Relaxed structures from a DFT study of these cases:
- an O vacancy with added H near the interface of amorphous Al2O3 on amorphous InGaZnO4
- an O vacancy near the interface of amorphous Al2O3 on amorphous InGaZnO4

They can include metastable forms and reference structures, such as a clean host or a free molecule. Learned potentials proposed many of the starting structures, and made any amorphous part.

A periodic cell (Al52Ga20HIn20O157Zn20, charge +3), relaxed in r2SCAN:
270
Lattice="11 0 0 0 11 0 0 0 25.6374" pbc="T T T"
O 7.55 9.507 0.231
O 0.269 9.946 0.231
Ga 8.304 3.745 0.291
In 2.576 3.985 0.488
O 5.658 7.209 0.619
Zn 6.945 0.281 0.728
Zn 3.548 0.568 0.69
Ga 5.692 5.331 1.043
O 8.958 5.344 1.021
In 9.395 9.125 1.023
In 10.933 6.173 1.14
In 3.569 7.534 1.115
O 5.848 3.284 1.161
O 1.397 7.75 1.155
O 3.84 5.399 1.376
O 9.099 2.693 1.627
O 0.407 1.011 1.744
O 3.113 2.227 1.674
Zn 10.999 2.953 1.653
O 3.269 9.918 1.708
Zn 1.401 9.662 1.852
O 0.914 4.556 2.183
O 5.763 0.332 2.4
O 8.701 10.652 2.444
Ga 5.692 2.176 2.545
O 9.585 7.566 2.497
O 6.377 5.669 2.828
Zn 8.385 5.847 2.839
Ga 10.28 0.379 3.023
O 4.277 7.791 3.137
Ga 2.817 2.097 3.457
Zn 8.793 2.981 3.499
O 0.281 9.775 3.471
In 4.181 9.986 3.57
O 7.084 2.188 3.784
O 0.994 6.794 3.767
O 4.553 2.785 3.9
Zn 4.919 4.818 3.878
Ga 1.293 4.962 3.986
Ga 10.616 8.009 3.962
In 7.302 0.01 4.12
O 9.303 4.672 4.211
O 1.569 3.1 4.285
Zn 2.815 7.21 4.277
In 5.99 7.449 4.339
O 2.855 0.531 4.459
O 10.014 1.501 4.458
O 3.165 5.286 4.593
O 5.891 9.552 4.64
O 7.877 7.082 5.026
Zn 1.38 10.178 5.046
O 2.857 8.949 5.127
Ga 5.826 2.618 5.426
O 6.171 4.436 5.425
Zn 0.145 2.911 5.555
O 8.569 10.109 5.561
O 10.579 8.205 5.759
In 8.217 5.165 5.893
O 6.815 1.176 6.018
O 0.825 4.956 5.978
O 5.055 7.014 6.227
In 9.651 0.594 6.442
In 2.792 4.161 6.419
Zn 2.946 1.05 6.501
O 4.29 2.503 6.59
Zn 0.253 6.642 6.722
In 8.614 8.307 6.653
O 0.609 10.785 6.692
O 9.727 2.719 6.928
In 3.8 8.479 6.912
O 1.578 2.456 7.027
O 4.186 10.627 7.312
Zn 5.601 5.573 7.439
O 9.339 6.396 7.389
In 6.405 10.928 7.591
O 7.328 4.578 7.73
O 1.699 7.832 7.658
O 3.992 4.653 8.041
O 7.05 8.966 7.985
Ga 0.82 9.468 7.972
O 8.47 0.546 8.252
In 8.027 2.683 8.278
Ga 4.517 2.899 8.529
In 0.168 3.196 8.504
O 6.132 1.88 8.628
O 10.188 9.142 8.798
Zn 8.39 5.648 9.032
O 4.045 8.507 9.004
O 1.92 10.269 9.244
Ga 3.772 10.509 9.178
O 3.512 1.527 9.452
O 9.311 3.838 9.514
O 6.124 6.236 9.491
Zn 2.416 7.526 9.551
In 6.058 8.304 9.703
O 10.729 1.509 9.808
O 1.564 3.805 9.812
Zn 1.564 1.07 9.936
O 5.495 10.485 10.015
In 9.372 10.948 10.075
O 4.982 3.525 10.347
Ga 10.273 7.938 10.254
Zn 6.255 1.372 10.518
O 8.905 6.769 10.477
O 0.849 7.063 10.601
Ga 5.061 5.306 10.697
O 3.404 6.287 10.794
O 8.069 1.323 11.103
Ga 3.635 2.463 11.279
In 9.567 2.885 11.389
In 1.558 5.093 11.389
O 9.768 9.39 11.402
O 2.284 1.227 11.723
O 3.195 9.207 11.75
O 5.727 8.391 11.866
Zn 4.848 10.29 12.008
O 5.025 1.383 12.071
Ga 4.005 7.439 12.148
Zn 9.111 5.822 12.16
O 3.086 3.888 12.3
O 8.038 4.205 12.345
O 10.711 4.468 12.374
O 5.357 5.931 12.495
O 10.329 1.252 12.609
H 7.739 1.652 12.704
Ga 1.144 1.238 13.079
Ga 6.576 7.208 13.146
Ga 1.933 9.089 13.068
O 8.382 7.468 13.18
Ga 9.568 8.909 13.163
O 0.298 8.166 13.407
O 2.821 7.456 13.601
O 7.516 1.909 13.669
Ga 5.657 1.439 13.809
O 5.581 10.629 13.93
Al 7.738 3.85 14.007
Zn 3.691 4.36 13.992
O 1.573 10.642 13.994
O 1.512 5.189 14.116
Al 10.968 4.21 14.238
O 0.84 2.53 14.327
Al 0.714 6.766 14.4
O 9.476 10.132 14.529
In 9.64 1.236 14.587
O 10.137 5.953 14.676
O 5.74 7.758 14.739
O 5.239 2.859 14.816
O 9.306 3.415 14.793
O 7.232 5.425 14.839
Al 5.202 9.419 15.082
O 3.437 9.262 15.235
O 4.106 5.798 15.325
Al 3.322 7.433 15.42
Al 8.718 6.237 15.737
O 2.901 3.542 15.817
Al 2.086 10.376 15.761
O 1.661 6.929 15.886
Al 2.014 5.108 16.045
Al 5.793 5.982 15.958
Al 1.327 2.467 16.114
O 0.414 4.138 16.189
O 8.822 7.976 16.196
Al 9.753 9.517 16.226
O 2.322 1.019 16.251
O 0.524 9.694 16.414
O 10.525 1.717 16.483
Al 4.513 3.125 16.467
Al 9.736 3.384 16.726
O 5.701 9.525 16.747
O 5.708 4.393 16.943
O 8.305 10.353 16.887
O 8.751 4.922 16.972
O 7.946 2.475 17.124
Al 7.322 8.732 17.105
O 6.784 6.847 17.187
O 3.875 7.572 17.255
Al 7.287 4.043 17.631
O 2.836 10.114 17.637
Al 7.957 0.839 17.837
O 4.364 2.017 17.819
O 2.415 5.198 17.791
Al 4.315 9.182 17.838
Al 2.692 1.042 18.12
O 1.514 2.558 18.054
Al 1.026 9.548 18.162
Al 2.725 6.814 18.381
O 10.193 3.408 18.526
O 1.39 7.903 18.613
O 6.461 0.432 18.655
Al 1.151 4.267 18.684
O 10.243 9.095 18.659
O 0.97 0.204 18.838
Al 10.898 1.741 18.765
O 9.364 0.794 18.903
O 0.076 5.664 18.86
O 7.142 8.66 18.855
Al 7.253 6.842 19.025
O 7.506 4.656 19.261
Al 9.437 4.97 19.296
O 8.969 6.743 19.285
Al 10.7 7.382 19.281
Al 5.167 1.495 19.42
O 4.669 9.255 19.608
O 3.452 0.848 19.787
Al 9.473 10.251 19.772
Al 6.449 9.976 19.916
O 3.499 6.693 19.956
O 6.007 6.395 20.218
O 6.018 2.783 20.415
O 1.902 4.233 20.352
O 0.505 1.899 20.491
Al 6.181 4.622 20.738
O 8.017 10.339 20.693
Al 1.008 0.172 20.761
Al 4.903 7.727 20.774
O 2.122 9.76 20.823
O 5.576 0.342 20.912
Al 3.819 10.453 20.95
O 9.801 4.667 20.997
O 0.125 7.424 21.009
Al 2.976 5.463 21.09
O 10.511 10.314 21.134
Al 1.337 3.001 21.517
O 6.265 8.763 21.492
O 4.423 4.568 21.612
Al 6.612 1.653 21.818
Al 1.684 8.167 21.773
Al 0.089 5.766 21.873
O 3.649 8.272 21.992
O 1.87 6.29 22.181
O 8.26 2.346 22.257
O 7.197 4.88 22.26
Al 7.607 9.634 22.253
Al 8.854 4.173 22.417
O 2.741 2.444 22.487
O 1.035 0.463 22.563
O 0.516 4.005 22.669
O 3.889 10.935 22.772
Al 4.172 3.381 22.912
Al 10.639 10.24 22.922
O 7.007 0.134 23.092
O 5.626 2.402 23.129
O 9.806 5.928 23.133
O 9.093 9.085 23.057
Al 2.503 0.86 23.328
O 0.805 8.851 23.281
O 5.039 6.473 23.525
Al 4.156 7.94 23.637
Al 6.584 5.78 23.676
Al 9.291 7.453 23.792
Al 5.355 10.868 23.784
Al 8.681 1.698 23.872
O 10.014 0.555 24.2
O 9.328 3.531 24.196
O 7.582 7.18 24.2
O 5.371 9.152 24.249
Al 0.103 3.973 24.346
O 4.064 3.512 24.679
O 2.86 8.084 24.799
O 2.158 0.564 24.988
Al 5.725 2.689 25.017
Al 1.069 8.413 25.023
O 6.684 4.618 25.055
O 7.51 1.981 25.207
O 1.01 5.196 25.212
O 10.287 7.685 25.245
Al 6.555 8.242 25.199
O 5.2 0.85 25.27
O 0.613 2.626 25.368
Al 0.45 0.79 25.507

A periodic cell (Al52Ga20HIn20O157Zn20, charge +3), relaxed in r2SCAN:
270
Lattice="11 0 0 0 11 0 0 0 25.6374" pbc="T T T"
O 7.529 9.49 0.24
O 0.256 9.927 0.234
Ga 8.291 3.755 0.342
In 2.557 3.972 0.514
O 5.634 7.182 0.632
Zn 6.944 0.278 0.73
Zn 3.545 0.559 0.719
In 9.378 9.1 1.04
Ga 5.676 5.309 1.08
O 8.908 5.355 1.09
In 3.534 7.498 1.137
O 5.834 3.276 1.172
In 10.905 6.155 1.175
O 1.369 7.734 1.171
O 3.823 5.375 1.398
O 9.139 2.685 1.623
O 3.122 2.215 1.699
Zn 0.042 2.936 1.722
O 3.263 9.893 1.71
O 0.42 0.983 1.758
Zn 1.393 9.645 1.859
O 0.938 4.572 2.185
O 5.747 0.322 2.39
O 8.7 10.645 2.418
O 9.603 7.562 2.53
Ga 5.671 2.168 2.558
O 6.347 5.622 2.865
Zn 8.39 5.842 2.945
Ga 10.279 0.348 3.024
O 4.247 7.737 3.141
Ga 2.803 2.091 3.486
Zn 8.786 2.951 3.493
O 0.292 9.759 3.491
In 4.189 9.942 3.564
O 7.079 2.182 3.768
O 1.012 6.76 3.8
O 4.537 2.776 3.92
Zn 4.875 4.793 3.95
Ga 1.298 4.918 4.029
Ga 10.651 7.989 3.994
In 7.288 10.985 4.09
O 1.431 3.026 4.176
O 9.343 4.611 4.237
Zn 2.83 7.154 4.337
In 6.02 7.389 4.277
O 9.984 1.465 4.449
O 2.897 0.522 4.476
O 5.92 9.47 4.576
O 3.134 5.221 4.721
O 7.901 6.956 4.992
Zn 1.437 10.197 5.025
O 2.884 8.931 5.129
Ga 5.776 2.576 5.448
O 6.201 4.383 5.45
O 8.565 10.064 5.517
Zn 0.135 2.885 5.57
O 10.577 8.166 5.794
O 6.66 1.048 5.913
O 0.78 4.916 5.99
In 8.314 5.046 5.968
O 5.088 6.973 6.167
In 9.672 0.558 6.389
Zn 2.971 1.071 6.524
O 4.263 2.554 6.641
In 8.581 8.25 6.596
In 2.689 4.251 6.713
O 0.637 10.77 6.665
Zn 0.229 6.597 6.787
O 9.671 2.724 6.918
In 3.89 8.47 6.88
O 1.563 2.432 7.032
Zn 5.656 5.415 7.199
O 4.211 10.614 7.322
O 9.309 6.377 7.421
O 1.743 7.788 7.612
In 6.445 10.878 7.556
O 7.342 4.496 7.778
Ga 0.87 9.425 7.905
O 7.05 8.914 7.973
O 8.511 0.482 8.137
O 4.139 4.679 8.135
In 8.065 2.613 8.465
In 0.114 3.234 8.469
O 6.143 1.791 8.597
Ga 4.605 2.88 8.554
O 10.267 9.162 8.794
O 4.115 8.455 8.969
O 1.45 4.582 9.136
Zn 8.344 5.653 9.1
O 1.981 10.2 9.204
Ga 3.826 10.437 9.18
O 3.512 1.556 9.476
Zn 2.463 7.452 9.451
O 9.348 3.883 9.571
O 6.321 6.221 9.696
In 6.099 8.268 9.736
O 10.846 1.558 9.768
Zn 1.611 0.951 9.917
In 9.474 10.966 9.956
O 5.508 10.428 10.069
Ga 10.359 7.986 10.264
O 5.074 3.48 10.389
Zn 6.267 1.308 10.531
O 9.058 6.768 10.495
O 8.145 1.47 10.643
Ga 5.102 5.276 10.701
O 3.473 6.298 10.739
O 0.971 7.222 10.688
In 1.517 5.126 11.12
Ga 3.672 2.407 11.295
O 9.779 9.453 11.37
In 9.469 2.918 11.457
O 2.249 1.226 11.725
O 3.213 9.236 11.754
O 5.704 8.333 11.932
O 5.062 1.345 12.065
O 2.968 3.907 12.097
Ga 3.964 7.449 12.124
Zn 4.879 10.268 12.078
Zn 9.183 5.863 12.188
O 10.8 4.476 12.306
O 8.055 4.277 12.374
O 10.267 1.303 12.617
O 5.249 5.868 12.583
Ga 1.879 9.122 12.989
Ga 1.085 1.26 13.076
Ga 9.536 8.929 13.111
Ga 6.548 7.127 13.198
O 8.35 7.492 13.175
O 0.275 8.201 13.381
O 2.757 7.477 13.594
Zn 3.736 4.549 13.734
Ga 5.774 1.524 13.774
O 7.491 2.08 14.04
Al 7.779 3.878 14.038
O 1.544 10.65 13.975
O 5.595 10.694 13.986
O 1.607 5.173 14.143
Al 0.053 4.221 14.182
O 0.904 2.562 14.318
Al 0.832 6.789 14.318
O 9.423 10.163 14.465
In 9.437 1.294 14.554
O 5.023 2.993 14.56
O 10.225 5.995 14.592
O 9.4 3.53 14.764
O 7.256 5.524 14.8
O 5.7 7.768 14.787
Al 5.19 9.457 15.098
O 4.091 5.798 15.33
O 3.427 9.28 15.252
Al 3.321 7.45 15.426
Al 8.803 6.26 15.645
Al 2.028 10.358 15.723
O 2.863 3.521 15.93
Al 5.802 6.08 15.94
O 1.667 6.947 15.883
Al 2.044 5.112 16.036
Al 1.326 2.471 16.106
Al 9.706 9.538 16.12
Al 4.545 3.296 16.24
O 0.44 4.157 16.23
O 8.799 7.986 16.17
O 2.288 0.981 16.3
O 10.487 1.731 16.431
O 0.464 9.691 16.405
Al 9.768 3.427 16.682
O 5.761 4.452 16.84
O 5.67 9.569 16.779
O 8.761 4.968 16.921
O 8.297 10.366 16.87
O 7.952 2.502 17.132
Al 7.31 8.743 17.12
H 5.252 1.259 17.217
O 6.731 6.91 17.235
O 3.862 7.572 17.266
O 4.758 2.027 17.552
Al 7.309 4.087 17.587
O 2.758 10.062 17.664
Al 7.996 0.861 17.82
O 2.406 5.21 17.808
Al 4.273 9.178 17.846
Al 2.465 0.897 18.143
O 1.486 2.517 18.088
Al 0.938 9.505 18.151
Al 2.703 6.82 18.387
O 10.172 3.417 18.519
O 6.483 0.448 18.64
O 1.357 7.89 18.634
Al 1.125 4.272 18.653
O 10.212 9.076 18.72
Al 10.853 1.761 18.799
O 0.905 0.169 18.867
O 9.35 0.786 18.935
O 0.05 5.663 18.877
O 7.173 8.694 18.879
Al 7.238 6.859 19.038
O 7.484 4.675 19.234
Al 9.418 4.97 19.318
O 8.947 6.74 19.335
Al 10.675 7.371 19.315
Al 5.256 1.512 19.462
O 3.538 0.904 19.6
O 4.654 9.274 19.613
Al 9.431 10.234 19.806
Al 6.438 9.968 19.934
O 3.482 6.702 19.962
O 5.993 6.411 20.237
O 1.873 4.228 20.343
O 6.05 2.795 20.438
O 0.486 1.883 20.515
O 7.981 10.375 20.735
Al 0.935 0.158 20.824
Al 6.177 4.64 20.751
Al 4.87 7.73 20.794
O 2.134 9.829 20.837
O 5.555 0.366 20.901
Al 3.82 10.513 20.914
O 9.793 4.645 21.011
O 0.121 7.426 21.036
Al 2.956 5.455 21.08
O 10.463 10.29 21.181
Al 1.315 3.012 21.523
O 6.232 8.777 21.497
O 4.404 4.553 21.594
Al 1.679 8.164 21.8
Al 6.624 1.65 21.879
Al 0.078 5.761 21.891
O 3.608 8.253 22.012
O 1.857 6.269 22.19
O 8.266 2.347 22.309
O 7.188 4.882 22.271
Al 7.571 9.636 22.284
O 2.727 2.429 22.468
Al 8.852 4.194 22.451
O 0.992 0.458 22.609
O 0.498 3.998 22.691
O 3.874 10.95 22.75
Al 4.15 3.385 22.919
Al 10.603 10.226 22.977
O 6.939 0.124 23.096
O 5.617 2.43 23.139
O 9.767 5.927 23.124
O 9.056 9.083 23.089
Al 2.482 0.854 23.34
O 0.786 8.842 23.297
O 5.015 6.446 23.511
Al 6.561 5.764 23.695
Al 4.125 7.906 23.654
Al 9.257 7.442 23.811
Al 5.31 10.843 23.807
Al 8.714 1.746 23.934
O 9.998 0.554 24.244
O 9.332 3.547 24.239
O 7.549 7.17 24.212
O 5.334 9.127 24.263
Al 0.112 3.955 24.378
O 4.035 3.505 24.684
O 2.831 8.043 24.812
O 2.162 0.542 25
Al 5.71 2.691 25.028
Al 1.045 8.386 25.042
O 6.67 4.604 25.068
O 7.499 1.98 25.229
O 0.987 5.201 25.224
Al 6.526 8.227 25.223
O 5.18 0.848 25.27
O 10.259 7.664 25.256
O 0.633 2.612 25.391
Al 0.456 0.774 25.535

A periodic cell (Al52Ga20In20O158Zn20), relaxed in r2SCAN:
270
Lattice="11 0 0 0 11 0 0 0 25.6374" pbc="T T T"
O 7.571 9.483 0.247
O 0.275 9.923 0.227
Ga 8.276 3.722 0.318
In 2.568 3.954 0.519
Zn 6.858 0.237 0.631
O 5.695 7.188 0.637
Zn 3.579 0.538 0.711
O 8.964 5.314 1.038
Ga 5.698 5.31 1.091
In 10.945 6.13 1.121
In 3.586 7.527 1.102
O 1.391 7.71 1.103
In 9.412 9.085 1.087
O 5.881 3.234 1.186
O 3.843 5.398 1.328
O 9.078 2.666 1.634
O 3.096 2.195 1.668
Zn 10.983 2.897 1.665
O 3.339 9.812 1.653
O 0.407 0.968 1.753
Zn 1.467 9.626 1.807
O 5.694 0.294 2.238
O 0.942 4.49 2.164
O 9.698 7.482 2.525
Ga 5.852 2.084 2.572
O 8.867 10.51 2.595
O 6.451 5.585 2.862
Zn 8.481 5.745 2.913
Ga 10.436 0.292 3.147
O 4.412 7.726 3.11
Ga 2.932 2.013 3.471
O 0.46 9.69 3.482
In 4.369 9.915 3.504
Zn 8.883 2.843 3.564
O 1.206 6.731 3.694
O 7.221 1.956 3.805
O 4.681 2.673 3.909
Ga 10.806 7.908 3.946
Zn 5.118 4.68 4.023
Ga 1.444 4.888 3.95
O 9.376 4.552 4.242
O 1.681 3.023 4.293
Zn 3.013 7.122 4.322
In 7.585 10.887 4.332
O 3.004 0.406 4.374
In 6.134 7.352 4.362
O 10.143 1.44 4.547
O 6.138 9.428 4.471
O 3.323 5.186 4.574
Zn 1.625 10.03 5.014
O 8.016 6.969 5.102
O 3.122 8.845 5.168
Ga 5.841 2.399 5.518
O 6.362 4.173 5.477
Zn 0.194 2.907 5.591
O 10.787 8.101 5.731
O 8.914 10.118 5.767
O 0.946 4.906 5.888
O 6.689 0.876 6.022
In 8.34 5.034 5.981
O 5.197 6.86 6.245
In 2.884 4.062 6.39
O 4.263 2.363 6.597
Zn 2.922 0.896 6.678
Zn 0.438 6.558 6.732
O 1.02 10.712 6.709
In 9.998 0.546 6.819
In 8.856 8.246 6.75
O 9.774 2.712 7.021
In 4.032 8.376 7
O 1.61 2.461 7.066
O 9.558 6.266 7.385
O 4.252 10.493 7.424
Zn 5.726 5.546 7.64
O 1.938 7.688 7.631
In 6.524 10.829 7.787
O 7.461 4.557 7.85
O 4.078 4.563 8.015
O 7.159 8.793 7.978
Ga 1.058 9.33 7.965
O 8.528 0.451 8.356
In 8.122 2.631 8.518
O 10.349 8.95 8.532
O 6.167 1.89 8.594
Ga 4.547 2.821 8.557
In 0.297 3.178 8.626
Zn 8.636 5.609 9.049
O 10.98 1.116 9.147
O 4.264 8.362 9.129
Ga 3.948 10.307 9.323
O 2.086 9.985 9.368
O 3.608 1.398 9.473
Zn 2.507 7.398 9.549
O 9.513 3.865 9.633
O 6.141 6.161 9.592
In 6.356 8.219 9.841
Zn 1.702 0.856 9.86
O 1.654 3.826 9.952
O 5.756 10.429 9.953
Ga 10.339 7.992 10.136
In 9.506 0.244 10.316
O 4.965 3.496 10.405
O 8.816 6.982 10.369
O 0.839 7.011 10.518
Zn 6.178 1.353 10.562
O 8.054 1.731 10.631
Ga 5.087 5.279 10.809
O 3.44 6.288 10.881
Ga 3.619 2.458 11.342
O 9.873 9.456 11.292
O 2.208 1.286 11.645
In 9.225 3.157 11.644
In 1.544 5.116 11.562
O 3.41 9.406 11.91
O 5.879 8.403 11.999
O 5.017 1.332 12.146
Zn 9.053 6.074 12.123
Ga 4.096 7.566 12.109
O 10.254 1.353 12.261
O 7.861 4.569 12.327
O 3.07 3.866 12.386
O 10.563 4.684 12.424
Zn 5.108 10.266 12.447
O 5.354 6.021 12.597
Ga 1.02 1.377 12.949
Ga 9.723 8.984 13.087
O 8.42 7.63 13.186
Ga 2.175 9.249 13.306
Ga 6.601 7.268 13.447
O 0.448 8.281 13.406
O 7.766 2.128 13.608
O 2.988 7.452 13.561
Zn 4.178 4.639 13.686
Ga 5.939 1.709 13.766
O 1.303 10.829 13.91
O 5.753 3.57 14.043
Al 7.518 3.98 13.966
O 1.46 5.299 14.024
O 6.181 10.749 13.978
O 0.613 2.62 14.222
Al 10.876 4.42 14.282
O 9.395 10.25 14.36
In 9.513 1.408 14.466
Al 0.804 6.906 14.457
O 9.224 3.739 14.813
O 7.261 5.647 14.848
O 10.198 6.226 14.81
O 5.725 7.636 15.132
O 2.974 9.357 15.096
O 3.997 5.785 15.337
Al 3.481 7.614 15.356
O 5.415 1.506 15.653
O 2.949 3.429 15.733
Al 8.722 6.365 15.729
Al 1.748 10.488 15.669
Al 6.196 10.934 15.715
Al 2.269 5.122 15.88
Al 5.689 5.828 15.899
O 1.809 6.971 15.884
Al 1.241 2.554 16.028
Al 9.358 9.711 16.061
O 0.452 4.229 16.155
O 8.412 8.146 16.166
O 2.113 1.058 16.266
O 10.403 1.848 16.39
Al 4.495 2.834 16.428
O 0.166 9.825 16.384
O 7.956 10.913 16.426
Al 9.656 3.517 16.671
O 5.497 9.694 16.713
O 5.637 4.209 16.777
Al 6.649 8.269 16.814
O 8.755 5.118 17.042
O 7.93 2.722 17.173
O 3.86 7.705 17.23
O 6.565 6.515 17.336
Al 7.199 4.274 17.59
O 2.605 10.184 17.636
O 2.405 5.227 17.714
Al 7.856 1.097 17.804
Al 4.11 9.343 17.765
O 4.135 2.048 17.965
O 1.393 2.6 18.048
Al 2.513 1.089 18.131
Al 0.806 9.613 18.076
Al 2.589 6.899 18.204
O 10.138 3.499 18.494
Al 1.076 4.35 18.545
O 1.244 7.979 18.519
O 6.37 0.555 18.586
O 6.853 8.612 18.616
O 10.087 9.142 18.678
O 9.26 0.86 18.824
Al 10.81 1.836 18.756
O 0.006 5.749 18.832
O 0.792 0.239 18.853
Al 7.152 6.863 19.071
Al 9.366 5.038 19.246
O 7.416 4.716 19.284
O 8.868 6.815 19.341
Al 10.6 7.451 19.269
Al 5.016 1.546 19.455
O 4.517 9.352 19.549
Al 6.334 9.992 19.748
Al 9.415 10.353 19.741
O 3.363 6.77 19.839
O 3.238 0.881 19.876
O 5.887 6.413 20.248
O 1.818 4.274 20.273
O 5.929 2.814 20.431
O 0.404 1.94 20.502
O 7.907 10.284 20.542
Al 0.952 0.212 20.748
Al 6.105 4.649 20.739
Al 4.768 7.772 20.657
O 5.484 0.368 20.841
O 2.019 9.748 20.838
Al 3.711 10.47 20.924
O 9.735 4.698 20.956
Al 2.899 5.506 20.973
O 0.05 7.464 20.992
O 10.399 10.425 21.141
O 6.159 8.779 21.375
Al 1.3 3.049 21.459
O 4.326 4.611 21.581
Al 1.614 8.169 21.747
Al 6.541 1.67 21.8
Al 0.024 5.784 21.82
O 3.593 8.238 21.969
O 1.804 6.296 22.118
Al 7.52 9.622 22.13
O 8.215 2.349 22.242
O 7.143 4.887 22.261
Al 8.814 4.199 22.389
O 2.683 2.482 22.484
O 1.001 0.463 22.565
O 0.455 4.017 22.633
O 3.828 10.929 22.744
Al 4.115 3.432 22.905
Al 10.579 10.257 22.907
O 6.913 0.113 22.983
O 9 9.09 22.988
O 5.583 2.457 23.105
O 9.754 5.949 23.095
Al 2.465 0.886 23.323
O 0.725 8.844 23.266
O 4.99 6.423 23.589
Al 4.128 7.903 23.605
Al 6.55 5.763 23.698
Al 5.3 10.826 23.725
Al 9.252 7.477 23.761
Al 8.691 1.738 23.858
O 9.976 0.542 24.196
O 9.303 3.538 24.179
O 7.553 7.166 24.186
O 5.363 9.117 24.22
Al 0.09 3.94 24.322
O 4.035 3.503 24.684
O 2.835 8.083 24.761
O 2.161 0.565 24.992
Al 5.7 2.684 25.002
Al 1.041 8.397 24.999
O 6.669 4.596 25.072
O 5.167 0.837 25.183
O 7.488 1.957 25.169
O 1.001 5.155 25.19
O 10.242 7.682 25.23
Al 6.555 8.232 25.201
O 0.562 2.588 25.353
Al 0.446 0.759 25.519
